| compound | system | method | remark | minimum energy thermochemically required for the reaction at 0 K [eV] |
|---|---|---|---|---|
| gas-phase dissociative electron attachment e⁻ + GaH2(OSiMe3) → GaH(OSiMe3) + H⁻ | - | B2GP-PLYP-D3(BJ)//ωB97X-D3(BJ) | not checked against measurements | 2.75 |
| gas-phase ion-pair formation e⁻ + Ir(EtCp)2 → Ir(EtCp)⁺ + EtCp⁻ + e⁻ | - | ωB97M-V//ωB97X-D3(BJ) | not checked against measurements | 9.16 |
| dissociative attachment of a free electron to RuH₃ (gas phase, products RuH₂⁻ and H) | - | r2SCAN-D4//ωB97X-D3(BJ) | not checked against measurements | 1.77 |
| dissociative electron ionisation of an isolated VO molecule (products: V, O⁺, 2 e⁻) | - | B2GP-PLYP-D3(BJ)//ωB97X-D3(BJ) | not checked against measurements; a ground state's spin is unsure | 20.09 |
| gas-phase dissociative electron attachment e⁻ + SiF2(SMe) → SiF2⁻ + SMe | - | r2SCAN-D4//ωB97X-D3(BJ) | not checked against measurements | 1.41 |
| the gas-phase ion-pair formation e⁻ + BMe2(OtBu) → BMe2⁺ + OtBu⁻ + e⁻ | - | ωB97M-V//ωB97X-D3(BJ) | not checked against measurements | 9.91 |
| Se(NH₂)(g) + e⁻ → Se(g) + NH₂⁻(g) | - | CCSD(T)//ωB97X-D3(BJ) | not checked against measurements | 1.93 |
| gas-phase dissociative electron attachment e⁻ + AsH(tBu) → AsH + tBu⁻ | - | ωB97M-V//ωB97X-D3(BJ) | not checked against measurements | 2.36 |
| the gas-phase ion-pair formation e⁻ + nPrCOOH → CH3CH2CH2CO2⁺ (as loosely held pieces) + H⁻ + e⁻ | parent molecule: butyric acid | ωB97M-V//ωB97X-D3(BJ) | not checked against measurements | 10.10 |
| gas-phase dissociative ionization e⁻ + HNEt2 → NEt2 + H⁺ + 2 e⁻ | parent molecule: diethylamine | PBE0-D3(BJ)//ωB97X-D3(BJ) | - | 17.42 |
| gas-phase dissociative ionization e⁻ + InEt → In + C2H5⁺ + 2 e⁻ | - | ωB97M-V//ωB97X-D3(BJ) | not checked against measurements | 9.92 |
| dissociative attachment of a free electron to GeOBr (gas phase, products GeO⁻ and Br) | - | ωB97M-V//ωB97X-D3(BJ) | not checked against measurements | 0.57 |
| gas-phase dissociative electron attachment e⁻ + Ti(NH2)2(NMe2)2 → Ti(NH2)(NMe2)2 + NH2⁻ | - | r2SCAN-D4//ωB97X-D3(BJ) | not checked against measurements | 3.22 |
| gas-phase EI fragmentation RuO₂Br + e⁻ → [RuOBr]⁺ + O + 2e⁻ | - | B2GP-PLYP-D3(BJ)//ωB97X-D3(BJ) | not checked against measurements; a ground state's spin is unsure | 14.15 |
| gas-phase dissociative ionization e⁻ + Ru(CO)(PMe3) → Ru(CO) + PMe3⁺ + 2 e⁻ | - | r2SCAN-D4//ωB97X-D3(BJ) | not checked against measurements; a ground state's spin is unsure | 9.45 |
| gas-phase ion-pair formation e⁻ + ZnMe(OH) → Zn(OH)⁻ + CH3⁺ + e⁻ | - | ωB97M-V//ωB97X-D3(BJ) | not checked against measurements | 11.44 |